Calculated properties

germanium, substitutional Mn dopant (Mn_Ge), charge q = 0, 2S = 3
functional: HSE
remark: from a small supercell, whose images affect the defect strongly
minimum manganese–germanium separation r_min: 2.48 angstrom
bond-stretching force constant k between Mn and its nearest Ge neighbor: 6.8 eV/Å²
2nd to 4th shortest Mn–Ge interatomic distance: 2.50 angstrom
Mn–Ge stretching force constant for the 2nd to 4th nearest Ge atoms: 5.2 eV/Å²